the oxidation of the Si-H bond in the SiGe cluster model Si(GeH3)(SiH3)(OH)-H by aqueous peracetic acid (microsolvated by 3 additional H2O, c(etchant) = 1 mol/L, oxidation in multiple steps) was studied in ωB97M-V/C-PCM//B3LYP-D4 (remark: this method missed its lab check; the change with temperature is unreliable), where its log10 of the pseudo-first-order Eyring rate constant per bond in s⁻¹ at 80 °C and 1 mol/L etchant equals -5.2. Within HSE06 on r²SCAN geometries, a Ga atom (neighbours O at 1.89, 1.90, 1.92 and 1.92 Å; nearest metal Zn at 2.88 Å; 1.65 Å from the defect) at an O vacancy (charge +1; the missing O was bonded to 1 In, 2 Ga and 1 Zn; nearest metals Ga at 1.7 Å, Zn at 1.9 Å, In at 2.5 Å, Ga at 2.7 Å and Ga at 3.0 Å) in In-Ga-Zn oxide (amorphous, 1:3:6 metal atomic ratio) (remark: not checked against measurements; a learned potential made the glass; it may ionize in a larger cell; this method's Ga and In couplings were 30 to 70% too small in two measured radicals; the isotropic part lacks core polarization; this form is never the stable one in HSE06) is found to have an isotropic component of the ⁶⁹Ga hyperfine coupling tensor of 481 MHz, a principal hyperfine parameter Aii(⁶⁹Ga), smallest by absolute value of 464 MHz, an intermediate-magnitude principal component of the gallium-69 hyperfine interaction of 466 MHz and a principal ⁶⁹Ga HFCC (largest in magnitude) of 513 MHz.